Calculated properties

compound	symmetry	theory	total magnetic moment per atom [Bohr magnetons per atom]	experiment
Co2FeAl	P4/mmm, no. 123	r2SCAN	1.25	Co2FeAl (Fm-3m): saturation moment per atom = 1.38 μB (at 4.2 or 5 K)
OsAs2Se	P21/c, no. 14	r2SCAN	0.00	-
CsZr2W7Si18N36	P-6m2, no. 187	r2SCAN	0.00	-
TaPt7	P-6m2, no. 187	r2SCAN	0.00	-
ZrNbNi6	Pmm2, no. 25	r2SCAN	0.00	-
CuHg2InSe4	Cm, no. 8	r²SCAN+rVV10	0.00	-
NaMg2AlTe4	P-42m, no. 111	r²SCAN+rVV10	0.00	-
NaSc6HfTa2C6Cl6	C2/m, no. 12	r2SCAN	0.00	-